## Sc5Cr2B2C5 (Cmmm)
PBE results
lattice parameter a: 7.665 Å
b-axis lattice constant: 14.00 Å
length of lattice vector c: 3.193 Å

## InAlPAs (P3m1), -0.8% biaxial strain in the (0001) plane
PBE results
ΔE vs. the undeformed cell: 1.390 meV/atom
mean biaxial stress (tension positive): -1.124 GPa

## In2SeS, sheet
PBEsol+SOC results
calculated minimum direct energy gap: 1.804 eV

## AuIn3 (Pm-3n)
PBEsol results
remark: without LO-TO splitting
highest Γ-point phonon frequency: 192 cm^-1